| crystal | symmetry | case | theory | remark | result |
|---|---|---|---|---|---|
| BiSbTe2Se | - | neutral selenium-on-antimony antisite defect (next to 1 Se and 5 Te) in a sheet, 20-site supercell | DFT (PBEsol) | doubtful | workfunction 5.08 eV |
| (110) tetragonal CoAgCu4 surface | P4mm, tetragonal | slab thickness = 7.3 Å | DFT (r2SCAN) | doubtful | electron spin polarization in an energy window around EF -17.24 % |
| orthorhombic Zn2HfO4 | Imma, orthorhombic | antimony incorporated on the zinc sublattice (4-fold site), 1 out of 8 | DFT (LDA) | doubtful: it includes the strain energy of another functional's geometry | ΔE_sub 3.60 eV |
| tetragonal ZnSiN2 | I-42d, tetragonal | lithium incorporated on the zinc sublattice, 1 out of 8 | DFT (LDA) | doubtful: it includes the strain energy of another functional's geometry | ΔE_sub 1.01 eV |